Task: estimate the DFT (r2SCAN) result for HfTiCSb (space group P-3m1, no. 164).
Answer: absorption of a small sphere in water (400 to 700 nm) 17 μm²/μm³ and absorption of a small sphere in water (700 to 1350 nm) 5.2 μm²/μm³

Q: What does r2SCAN+rVV10 give for NiAs-type scandium monotelluride?
A: The absorption of a small sphere in water (400 to 700 nm) is 18 μm²/μm³ and the absorption of a small sphere in water (700 to 1350 nm) is 12 μm²/μm³.

Q: What does DFT (r2SCAN) give for Ca3Zn2 (space group P42/mnm)?
A: The absorption of a small sphere in water (400 to 700 nm) is 43 μm²/μm³ and the absorption of a small sphere in water (700 to 1350 nm) is 4.2 μm²/μm³.

Q: What does DFT (r2SCAN) give for CaPt5Sn2 (space group Immm, no. 71)?
A: The absorption of a small sphere in water (400 to 700 nm) is 18 μm²/μm³ and the absorption of a small sphere in water (700 to 1350 nm) is 5.0 μm²/μm³.

Q: What does DFT (r2SCAN) give for Ti6RhSn2 (space group P-62m)?
A: The absorption of a small sphere in water (400 to 700 nm) is 14 μm²/μm³ and the absorption of a small sphere in water (700 to 1350 nm) is 4.9 μm²/μm³.

Q: What does DFT (r2SCAN) give for La3Pt4Zn4 (space group Immm, no. 71)?
A: The absorption of a small sphere in water (400 to 700 nm) is 18 μm²/μm³ and the absorption of a small sphere in water (700 to 1350 nm) is 5.4 μm²/μm³.

Task: estimate the DFT (r2SCAN) result for Pd2AuBi2 (space group C2/m).
Answer: absorption of a small sphere in water (400 to 700 nm) 13 μm²/μm³ and absorption of a small sphere in water (700 to 1350 nm) 4.2 μm²/μm³

Task: estimate the DFT (r2SCAN) result for MgAuGa (space group Pnma, no. 62).
Answer: absorption of a small sphere in water (400 to 700 nm) 15 μm²/μm³ and absorption of a small sphere in water (700 to 1350 nm) 3.3 μm²/μm³

Q: What does DFT (r2SCAN) give for La2Pd4GeP3 (space group P4mm, no. 99)?
A: The absorption of a small sphere in water (400 to 700 nm) is 17 μm²/μm³ and the absorption of a small sphere in water (700 to 1350 nm) is 8.2 μm²/μm³.

Q: What does DFT (r2SCAN) give for LiPdCd (space group P3m1, no. 156)?
A: The absorption of a small sphere in water (400 to 700 nm) is 23 μm²/μm³ and the absorption of a small sphere in water (700 to 1350 nm) is 6.4 μm²/μm³.

Task: estimate the r2SCAN+rVV10 result for Ta2NbTe6 (space group C2/m, no. 12).
Answer: absorption of a small sphere in water (400 to 700 nm) 12 μm²/μm³ and absorption of a small sphere in water (700 to 1350 nm) 6.7 μm²/μm³

Q: What does DFT (r2SCAN) give for ThNi (space group Pnma, no. 62)?
A: The absorption of a small sphere in water (400 to 700 nm) is 14 μm²/μm³ and the absorption of a small sphere in water (700 to 1350 nm) is 3.6 μm²/μm³.